First-principles data

Pt3S3Te2Se, sheet | GGA-PBE (remark: doubtful) | electron affinity (EA) 3.9 eV
SnSSe(110) (I41md, #109), 10.6 Å thick film | GGA-PBEsol | electron affinity (EA) 5.3 eV
indium scandium oxide (InScO3) (C2/m, #12), (100) facet, 5.8 Å thick film | GGA-PBE | electron affinity (EA) 4.2 eV
MgO (magnesium oxide), (001) film, around 8 Å in thickness | GGA-PBE | electron affinity (EA) 1.6 eV